Within optPBE-vdW, CoNi2In2 [No. 156] is found to have a V/N of 16.2 Å3/atom.

Within DFT-PBEsol, Cu3GeS4 [No. 121] is found to have a formation energy of -0.38 eV atom⁻¹.